Computed values

[the Bethe-Salpeter equation for an X-ray absorption spectrum (on r2SCAN's bands)] RbLiAlF5 (C2/c): X-ray absorption cross section at the first maximum of the lithium K edge from the Bethe–Salpeter equation = 9.60 Mb